Crystal & Space group & Functional & Result \\
\hline
aurous cyanide (AuCN) & #183 & r2SCAN+rVV10 & elastic constant (C11) 34.9 GPa; elastic constant (C12) 14.7 GPa; elastic constant (C13) 15.3 GPa; elastic constant (C33) 773 GPa; elastic constant (C44) 1.9 GPa \\
Ba2TiOF6 & Cc & GW (G0W0@r2SCAN) & calculated least direct gap 7.16 eV; quasiparticle weight at valence top 0.78; quasiparticle weight at conduction bottom 0.76; calculated band gap with spin-orbit coupling 7.16 eV; calculated least direct gap with spin-orbit coupling 7.16 eV \\
Ni2IrTe6 & C2/m & r2SCAN+rVV10 & electrons per atom (filled shells, Ni 3d) 8.8; band centre from the Fermi level (filled shells, Ni 3d) -2.56 eV; electrons per atom (filled shells, Ir 5d) 8.1; band centre from the Fermi level (filled shells, Ir 5d) -3.00 eV; electrons per atom (filled shells, Te 5s) 1.9; band centre from the Fermi level (filled shells, Te 5s) -11.79 eV \\
Ni4Pt5 & #12 & r²SCAN & volume 13.4 Å³/atom \\
C15H10O6Zn & #13 & r2SCAN+rVV10 & electrons per atom (filled shells, O 2p) 4.8; band centre from the valence band top (filled shells, O 2p) -3.52 eV \\
Y2Zn3Sn & Pmm2 & r²SCAN & reflectance (450 nm) 42 %; reflectance (550 nm) 44 %; reflectance (633 nm) 51 %; reflectance (650 nm) 52 % \\
NaPaGeO5 & #15 & r²SCAN & distance to the next valence band 0.23 eV \\
Ca3Ag2Au & #123 & r²SCAN & unscreened plasma energy of free electrons 6.14 eV; lowest plasmon 10.33 eV; plasmonic quality −ε1/ε2 at 633 nm 0.98; sunlight absorbed by an opaque piece 29 %; daylight through a 10 nm film 51 %; width of hyperbolic range 0.00 eV \\
Rb2Na2HgAs2 & #166 & r2SCAN+rVV10 & electron mass (in the ab plane) 0.28 m_e; electron mass (along c) 0.27 m_e \\
CaIr2ZnSi & P4/nmm & r²SCAN & absorption of a small sphere in water (400 to 700 nm) 16 μm²/μm³; absorption of a small sphere in water (700 to 1350 nm) 4.3 μm²/μm³ \\
Ta2VMo6 & C2/m & r²SCAN & field gradient Vzz (Ta) 1.68 ×10²¹ V/m²; field gradient's asymmetry (Ta) 0.15; quadrupole coupling size (Ta) 129 MHz; highest NQR line (Ta) 27.6 MHz; field gradient Vzz (V) -0.79 ×10²¹ V/m²; field gradient's asymmetry (V) 0.37 \\
KNaFe2Br8 & #147 & HSE06 & sizes of the largest moments within atomic spheres (Fe) 3.92 μB; sizes of the largest moments within atomic spheres (Br) 0.15 μB \\